formula  symmetry  system  functional  remark  unpaired electrons (charge -3)  unpaired electrons (charge -5)  local moment on the Rh atom (charge +3, in its PAW sphere) [μB]  local moment on the Rh atom (charge +2, in its PAW sphere) [μB]  local moment on the Rh atom (charge +1, in its PAW sphere) [μB]  local moment on the Rh atom (charge 0, in its PAW sphere) [μB]
HfZrO4  P21  Rh on Hf's site, an ordered alloy  DFT-r2SCAN  the spin is unsure  0.0  0.0  0.60  1.37  1.10  0.67